DFT results

* PrH3 [Fm-3m]: DFT-r2SCAN (remark: 4f moments left out) net magnetic moment μ 0.0 μB per atom
* Co$_4$Rh$_5$Be$_3$ [P4/mmm, tetragonal]: DFT-PBEsol (remark: the magnetic order is undecided) net magnetic moment μ 0.0 μB per atom
* HfWC2 [P63/mmc]: DFT-r2SCAN net magnetic moment μ 0.0 μB per atom
* ZrTi$_2$Se$_6$ [P$\bar{3}$1m, trigonal]: r²SCAN+rVV10 net magnetic moment μ 0.0 μB per atom